Calculations on the (10-10) surface of Ti2GaN in P63/mmc (12.9 Å film) with N12 yield an electron work function of 3.5 eV.
Calculations on a neutral vacant oxygen site (VO) (site 2 of 8) in monoclinic Cd₃Ga₂GeO₈ in Cm, monoclinic (relative to the pure elements, supercell of 28 atoms) with PBEsol yield an E_form of 3.0 eV.
Calculations on a substitutional oxygen impurity at the nitrogen site (ON) (next to 1 Ga and 3 In) in rhombohedral InGaN₂ in R3m, rhombohedral (substituted fraction x = 1/14) with MACE-MPA-0 (machine-learned potential) yield a ΔE_sub of -2.9 eV.
With WC, we obtain for Ir substituting for Co (next to 8 Co) in Co3Ga in Fm-3m (1 in 24) (remark: doubtful) a net spin magnetic moment per cell of 32.04 μ_B.
With LDA, we obtain for the (11-20) surface of Ag6Cu in R-3 (3.7 Å film) a D(E) averaged from about 0.2 eV below to about 0.2 eV above EF of 0.291 states/eV per atom.
With PBEsol, we obtain for Pt2Cu3 in P4/mmm a ΔEf of -0.1 eV/atom.
With PBEsol+SOC, we obtain for CeAu4Zn2 in I4/mmm a D(E) averaged from about 0.4 eV below to about 0.4 eV above EF of 1.362 states/eV per atom, a largest local magnetic moment (spin contribution) of 0.363 μ_B and a largest magnitude of the atomic orbital moment μL of 0.363 μ_B.
With r2SCAN+SOC, we obtain for a substitutional tellurium impurity at the sulfur site (TeS) in rhombohedral La₈P₃NS₃ in R-3m, rhombohedral (substituted fraction x = 1/6) (remark: doubtful: it includes the strain energy of another functional's geometry) a ΔE_sub of 1.7 eV.
Calculations on trigonal Ba₂MgF₆ in P-3m1, trigonal with HSE06 yield an a-axis lattice constant of 5.777 Å and a c-axis lattice parameter of 4.500 Å.
Calculations on tetragonal Ta₄N₅ in I4/m, tetragonal with r2SCAN-L yield a D(E) averaged from about 0.4 eV below to about 0.4 eV above EF of 0.195 states/eV per atom.
With PBEsol, we obtain for orthorhombic TiMo in Pmmn, orthorhombic a D(E) averaged from about 0.4 eV below to about 0.4 eV above EF of 1.179 states/eV per atom.
With MS-PBEl, we obtain for a substitutional hafnium impurity at the niobium site (Hf_Nb) (site 1 of 5) in trigonal Nb₅V₃C₃N₅ in P3m1, trigonal (doped with 5% hafnium) a D(E) averaged from about 0.4 eV below to about 0.4 eV above EF of 0.523 states/eV per atom.
Calculations on a substitutional chromium impurity at the molybdenum site (CrMo) in D019 MoIr₃ (substituted fraction x = 1/6) with HISS yield a D(E) averaged from about 0.4 eV below to about 0.4 eV above EF of 0.455 states/eV per atom.
Calculations on a substitutional indium impurity at the germanium site (InGe) (site 12 of 12) in monoclinic SnGe₁₂Si₃ in Pm, monoclinic (substituted fraction x = 1/24) with HSE06 (remark: doubtful) yield a net spin magnetic moment per cell of 0.001 μ_B and a largest local magnetic moment (spin contribution) of 0.000 μ_B.
Calculations on γ-InSe in R3m, rhombohedral with r2SCAN+D3(BJ) yield an a-axis lattice constant of 4.023 Å and a c-axis lattice parameter of 25.29 Å. Measurements on InSe (R3m) find a = 4, c = 24.946 Å (γ-3R, single crystal).
With LDA, we obtain for a substitutional yttrium impurity at the hafnium site (YHf) in half-Heusler HfIrSb (substituted fraction x = 1/16) a calculated largest eigenvalue gap in the neighborhood of the Fermi level of 0.889 eV and a calculated energy separation between the highest filled and lowest empty states of 0.000 eV.